Formula; System; Theory; Remark; TS Rh···P distance (bond cleavage) [Å]; Imaginary frequency of the transition state (magnitude, rigid slab) [1/cm]; net Bader charge of the adsorbate at the transition state [e]; Change in forward activation energy on including zero-point energy [eV]
elementary step RhCl(PF₃)₂* → RhCl(PF₃)* + PF₃* on Rh(211) at an B precoverage of 11.2 nm⁻²; supercell area of 1.78 nm²; rev-vdW-DF2; the surface itself rearranges; 3.32; 31; -0.58; -0.02